Simulation summary

PBEsol gives a neutral O vacancy (V<sub>O</sub>) (site 2 of 2) in 4H hexagonal perovskite BaCrO<sub>3</sub> (40-atom cell) (remark: not the ground state) a mean outward shift of the defect site's first shell of neighbours of 0.136 Å and a largest shift of a host atom of 0.265 Å.

r2SCAN gives a neutral Cu vacancy (V<sub>Cu</sub>) (3-fold site) in covellite copper(II) sulfide (36-atom cell) a mean outward shift of the defect site's first shell of neighbours of -0.048 Å and a largest shift of a host atom of 0.063 Å.